Task: estimate the DFT-HSE06 result for a Si3≡Si• dangling bond near the SiO$_2$/Si(001) interface, model 3 (0.8 Å into the Si from interface 2, total charge 0, reaction: Si• + NH3 → Si-NH2 + H) (remark: one path at one site in one model; the bonds that change differ from those named; the released atom ends up bonded, not free; not checked against measurements).
Answer: E$_{TS}$ − E(DB⁰) − E(NH$_3$, gas) 1.42 eV